Calculated properties

Q: What does PBEsol on HSE06 geometries give for tantalum at the hafnium position in monoclinic hafnium(IV) oxide (charge -1, spin 1, about C1 symmetry, nucleus: Ta with 7 O at 2.10 to 2.26 Å, part of the defect and with the most spin)?
A: The ∫(ρ↑ − ρ↓) dV over the atom's Voronoi cell is 1.049 electrons.

Q: What does r2SCAN+rVV10 give for trifluoroacetylacetone (enol) adsorbed on α-cristobalite SiO2(101) with 4.9 single silanols per nm² (intact molecule, surface coverage 0.61 nm^-2)?
A: The net charge of the adsorbed species by Bader partitioning is 0.03 e and the E_vac(after adsorption) − E_vac(before adsorption) is -0.31 eV.

Q: What does r2SCAN ΔSCF on r2SCAN+rVV10 geometries give for a surface Al atom (bonded to 5 O, and to N of the adsorbate; 1.9 Å below the adsorbate-free surface's top heavy atom) beside intact adsorbed HNEtMe on amorphous Al2O3 surface at a coverage of 7.2 OH per nm² (0.90 nm⁻² coverage) (remark: one small patch, and a learned potential made the glass; the surface is metastable, as it has a lower form; its calibration, in a metal, may not carry over)?
A: The BE(Al 2p3/2) relative to E_vac of the surface prior to adsorption (single-line experimental calibration) is 79.66 eV.

Task: estimate the r2SCAN+rVV10 result for SF6 adsorbate on 4H-SiC(0001) with a complete Si–H termination layer (intact molecule, surface coverage 1.02 nm^-2).
Answer: E_def,surf 0.00 eV, deformation energy of the adsorbate 0.00 eV, interaction term of the adsorption energy, with adsorbate and surface in their deformed geometries -0.17 eV and adsorption energy contribution from nonlocal vdW correlation -0.15 eV

Task: estimate the r2SCAN meta-GGA result for the 11 O atoms (those within 4 Å of the defect) at interstitial H (charge -1; as H on metal; nearest metals In at 1.8 Å, Zn at 2.3 Å, Zn at 2.7 Å, Zn at 2.9 Å and Zn at 3.0 Å) in In-Zn-O in the amorphous phase (In:Zn at. ratio 1:1) (remark: not checked against measurements; a learned potential made the glass; usually not the lowest form at this charge; includes a lasting rearrangement of the glass; without the cell's charged background, about 0.2 eV higher per unit of positive charge).
Answer: mean O 1s binding energy shift in the initial-state approximation, relative to the same atoms without the defect -0.02 eV

Task: estimate the LAK + Boltzmann transport with a constant mean free path result for In8La2Rh (space group P4/mmm) (r²SCAN geometry) (remark: not checked against measurements).
Answer: transverse orbital magnetoresistance ratio averaged over three axes for field times mean free path of 100 T nm 3.0 %, transverse orbital magnetoresistance ratio averaged over three axes for field times mean free path of 1000 T nm 63 %, longitudinal orbital MR (three-axis average, field × mean free path = 100 T nm) 1.5 % and longitudinal orbital MR (three-axis average, field × mean free path = 1000 T nm) 21 %

Q: What does r2SCAN+SOC give for BLuNi4 (space group P6/mmm) (remark: not checked against measurements)?
A: The ρ₀λ product along a (constant mean free path approximation) is 22.8 ×10⁻¹⁶ Ω m², the c-axis ρ₀λ figure of merit in the constant-mean-free-path approximation is 8.94 ×10⁻¹⁶ Ω m² and the direction-averaged ρ₀λ product (constant mean free path approximation) is 15.0 ×10⁻¹⁶ Ω m².

Q: What does ωB97M-V/SMD//B3LYP-D4 give for the intermediate that forms as H2SO4 cleaves the Al–O bond of an aqueous Al(OH)2(H2O)-OAl(OH)2(H2O) cluster representing Al2O3 (3 further explicit waters, etchant at 1 mol/L, its parts already together, a path on which the metal first binds the new group; at this point: with the bond whole and a new group other than water on the metal)?
A: The Al-O WBO (bond to leaving group) is 0.42, the IAO atomic charge at the Al centre is 1.47 e and the intrinsic atomic orbital (IAO) charge of the departing oxygen is -0.91 e.

Task: estimate the r2SCAN + T-matrix and Boltzmann transport result for hafnium at the indium position in IGZO (ZnInGaO4) (space group R3m) (ordered host, 1×10²⁰ defects per cm³ in charge state +1, excluding free-carrier scattering) (remark: this method missed its lab check on dopants that give free carriers; the defect's scattering is probably a little low; the real, disordered material conducts heat much less well).
Answer: phonon thermal conductivity normal to the c-axis at room temperature 23.9 W/m-K and phonon thermal conductivity parallel to the c-axis at room temperature 17.7 W/m-K

Q: What does r2SCAN ΔSCF give for a Zn atom (neighbours O at 1.97, 2.01, 2.03 and 2.49 Å; H at 1.66 Å; nearest metal Zn at 3.04 Å; 1.66 Å from the defect) at an O vacancy holding two H (charge 0; as two H on metals; the missing O was bonded to 1 In, 1 Ga and 2 Zn; nearest metals In at 1.9 Å, Ga at 2.0 Å, Zn at 2.1 Å, Zn at 2.2 Å and Zn at 3.6 Å) in amorphous oxide with a metal composition of In:Ga:Zn = 2:1:1 (remark: not checked against measurements; a learned potential made the glass)?
A: The XPS chemical shift ΔE_b of the Zn 2p level relative to its mean in the defect-free film is 0.17 eV.

Task: estimate the transition-state theory with Eckart tunneling on ωB97M-V//ωB97X-D3(BJ) result for the gas-phase reaction MoOF4 + SiH3NHSiH3 → Mo(N(SiH3)2)(OH)F4 (second reactant: a molecular model of an imide bridge; surface modeled: silicon nitride) (remark: not checked against measurements).
Answer: log10 per-collision reaction probability (HPL, 100 °C) -27.1, log10 per-collision reaction probability (HPL, 200 °C) -22.7, log10 per-collision reaction probability (HPL, 300 °C) -19.8 and log10 per-collision reaction probability (HPL, 400 °C) -17.7

Q: What does r2SCAN+rVV10 give for wurtzite GaN co-doped with Mg (8.33% of cation sites) and Sn (8.33% of cation sites) (zero stress, one Ga40Mg4Sn4N48 special quasirandom structure (SQS), single-domain) (remark: not checked against measurements)?
A: The piezoelectric tensor component e33 is 0.98 C m⁻², the piezoelectric tensor component e31 is -0.49 C m⁻², the piezoelectric tensor component e15 is -0.34 C m⁻² and the e31,f is -0.76 C m⁻².

Q: What does r2SCAN meta-GGA give for a Ga atom (bonded to 4 O; 3.35 Å from the defect) at interstitial H (charge -1; as a hydroxyl; nearest metals Ga at 2.5 Å, In at 2.6 Å, Ga at 2.8 Å, In at 3.2 Å and In at 3.3 Å) in amorphous In-Ga oxide (In:Ga = 1:1) (remark: such values missed their lab check; a learned potential made the glass; metals trap two of the electrons, and in HSE06 such forms are almost never as stable as charge +1)?
A: The ⁷¹Ga NMR quadrupolar coupling parameter C_Q is -23.6 MHz and the EFG asymmetry parameter η is 0.69.

Task: estimate the rev-vdW-DF2 result for solid Cu4(hmds)4 (molecular crystal, space group P2/c, 2 formula units per primitive cell).
Answer: D_calc 1.379 g cm⁻³ and lattice parameter (unique axis) 13.243 angstrom

Q: What does r2SCAN with HSE06 band edges give for an interstitial tungsten atom in hafnium zirconate (HfZrO4) (space group P-1) (ordered alloy) (remark: a lower state may be missing; spin-orbit coupling matters here, and is left out; less sure for a partly filled d or f shell; an unsure finite-size correction; the host's gap may be too narrow)?
A: The transition level (6+/5+) above E_v is 1.04 eV, the transition level (6+/5+) below E_c is 4.34 eV, the transition level (5+/4+) above E_v is 1.81 eV, the transition level (5+/4+) below E_c is 3.57 eV, the transition level (4+/3+) above E_v is 2.29 eV and the transition level (4+/3+) below E_c is 3.09 eV.

Q: What does RPBE//rev-vdW-DF2 give for the dissociation of adsorbed CH2CCCHCHC into adsorbed CHCCCHCHC and H on Ir(211)?
A: The activation energy (E_a) relative to the adsorbed reactant state is 0.70 eV.

Q: What does B2GP-PLYP-D3(BJ)//ωB97X-D3(BJ) give for the polar dissociation of an isolated La(NH2)2 molecule to La(NH2)⁺ and NH2⁻ by electron impact (remark: not checked against measurements)?
A: The 0 K thermochemical threshold energy is 8.53 eV.

Task: estimate the r2SCAN with HSE06 band edges result for an interstitial tantalum atom in lead zirconate titanate 50/50 (Pb2ZrTiO6) (space group R3m) (remark: a lower state may be missing; the guest may have taken a host atom's site; spin-orbit coupling matters here, and is left out; less sure for a partly filled d or f shell; the host's gap is unsure).
Answer: transition level (4+/3+) above E_v 2.99 eV and transition level (4+/3+) below E_c 0.88 eV

Task: estimate the r2SCAN with HSE06 band edges result for hydrogen at the fluorine position in α-aluminium trifluoride (Δμ_i = 0 for all elements, relative to the elemental phases) (remark: not checked against measurements).
Answer: defect formation energy E^f for a mid-gap Fermi level 5.24 eV and ground-state defect charge for E_F − E_V = E_g/2 0.00 e

Q: What does RPBE on r2SCAN geometries give for 1/2[1-11](110) slip in CuPd (space group Pm-3m) (remark: not checked against measurements)?
A: The unstable stacking-fault energy, relaxed only along the normal is 388 mJ/m² and the generalised stacking fault energy at complete slip, with relaxation restricted to the normal direction is 142 mJ/m².

Q: What does r2SCAN meta-GGA give for an O atom (bonded to 2 Ga and 1 Zn; 3.63 Å from the defect) at an O vacancy (charge +2; the missing O was bonded to 2 Ga and 2 Zn; nearest metals Ga at 2.1 Å, Zn at 2.4 Å, Zn at 2.8 Å, Ga at 3.0 Å and Zn at 3.4 Å) in Ga-Zn-O in the amorphous phase (Ga:Zn at. ratio 1:2) (remark: not checked against measurements; a learned potential made the glass; includes a lasting rearrangement of the glass; without the cell's charged background, about 0.2 eV higher per unit of positive charge; with the core hole its sign may differ)?
A: The initial-state oxygen 1s core-electron binding energy minus its mean value in the film without defects is -0.16 eV and the initial-state O 1s core-level shift (CLS) from the same atom's binding energy in the pristine structure is -0.62 eV.

Task: estimate the HSE06 ΔSCF on r2SCAN geometries result for an In atom (with a share of the trapped electrons; neighbours O at 2.17, 2.23, 2.24 and 2.25 Å; nearest metal Zn at 2.64 Å; 3.34 Å from the defect) at interstitial H (charge -1; as a hydroxyl; nearest metals Zn at 2.4 Å, Zn at 2.5 Å, In at 2.5 Å, In at 2.9 Å and In at 3.3 Å) in amorphous oxide with a metal composition of In:Ga:Zn = 5:1:3 (remark: not checked against measurements; a learned potential made the glass; it may ionize in a larger cell; metals trap two of the electrons, and in HSE06 such forms are almost never as stable as charge +1; includes a lasting rearrangement of the glass; without the cell's charged background, about 0.2 eV higher per unit of positive charge).
Answer: XPS chemical shift ΔE_b of the In 3d level relative to its mean in the defect-free film -0.44 eV

Task: estimate the r2SCAN+rVV10//rev-vdW-DF2 result for NH2NH on NH/Rh(211) at a precoverage of 9.4 NH/nm² (cell cross-section 1.07 nm^2) (remark: the same calculation in rev-vdW-DF2 missed its lab check on clean surfaces; the slab's lower magnetic state isn't used).
Answer: energy of formation from NH3(g) and H2(g) 1.35 eV and change in E_ads with respect to the pristine surface (positive = less strongly bound) 1.05 eV

Task: estimate the RPBE on r2SCAN geometries result for Si on Ti's site in TiAlN2 (space group I41/amd) (an ordered alloy) (remark: not checked against measurements).
Answer: E_sol(Si), μ_Si = E_bulk(Si), μ_Ti = E_bulk(Ti) 3.12 eV

Q: What does r2SCAN+rVV10 give for gadolinium at the molybdenum position in 2H-moly disulfide (space group P6_3/mmc)?
A: The shortest Gd–S bond length, q = 0 is 2.59 angstrom and the Gd displacement from the ideal lattice site, charge state 0 is 0.03 angstrom.

Task: estimate the r2SCAN+rVV10 result for lone Pd atom on a substrate-free pristine hexagonal bilayer SiO2 membrane (as adsorbed) (remark: this method missed its lab check).
Answer: atom–sheet distance, measured from the sheet's mid-plane 0.01 angstrom

Q: What does rev-vdW-DF2 give for SiH3CH3 adsorbate on Mo3Si(110), Si-terminated?
A: The ΔE_ZPE upon adsorption is 0.01 eV, the net charge of the adsorbed species by Bader analysis is -0.31 e, the ΔΦ (after minus before adsorption) at one adsorbate per 1.35 nm² is -0.20 eV and the highest harmonic wavenumber of the adsorbate is 3021 1/cm.

Task: estimate the HISS result for Ti on Hf's site near the interface of amorphous HfO2 on amorphous SiO2 (0.4 Å into the amorphous HfO2 from interface 2, at a site bonded to 7 O) (remark: one site in one model; the glass itself may hold the carrier; includes a wider rearrangement of the stack; not converged with the cell's size; the same calculation in HSE06 missed its lab check).
Answer: -3/-4 CTL referenced to the VBM of amorphous HfO2 5.76 eV

Q: What does r2SCAN meta-GGA give for an O vacancy in amorphous In-Zn oxide (In:Zn = 2:1) (168-atom sample no. 3, Fermi level at the conduction band minimum, against ½O2) (remark: a learned potential made the glass; not checked against measurements; corrected for the glass's own relaxation)?
A: The formation energy of the energetically most favourable site, charge +2 is 1.09 eV.

Task: estimate the optB88-vdW//rev-vdW-DF2 result for the dissociation of adsorbed SiH(CH3)3 into adsorbed Si(CH3)3 and H on Ru(0001) (remark: not checked against measurements).
Answer: Δ_rE for separately adsorbed species -1.14 eV

Q: What does HSE06 on r2SCAN geometries give for Al-doped Si (Fd-3m, 3.12 at.% substitutional Al, 1.5×10²¹ cm⁻³) (periodically repeated neutral dopants, lattice constants fixed at the undoped r2SCAN values, no SOC) (remark: this method missed its lab check)?
A: The optical m* for p-type carriers is 0.396 m_0 and the unscreened Drude plasma energy is 2.32 eV.

Q: What does DFT (PBEsol) give for 3-atom Cu nucleus on a Ti(0001) substrate (most favorable lying-down configuration) (remark: the program warned about an electronic state; the slab's magnetism may be an artefact)?
A: The shortest Cu-Cu distance in the cluster is 2.53 angstrom, the closest contact with a surface Ti atom is 2.41 angstrom, the net spin magnetization of the cluster by Hirshfeld partitioning is 0.0 μB and the cluster–support adhesion energy, E_adh (gas-phase cluster fixed in the adsorbed geometry as reference, positive for binding) is 8.79 eV.